Within HSE06 hybrid DFT, an As_2O≡Ga• centre near the interface of Al2O3 on cation-terminated In0.5Ga0.5As(001) (0.5 Å into the In0.5Ga0.5As from interface 2, the lower cation-terminated (001) face of In0.5Ga0.5As against Al2O3, total charge 0, reaction: among the atoms of Ga-H + H′2, a step that breaks In-H and H-H and forms Ga-H, In-O and H-H) (remark: one path at one site in one model; a more direct path may be much lower; not checked against measurements) is found to have an energy of the transition state relative to the neutral passivated site alone and H2 in the gas of 1.02 eV.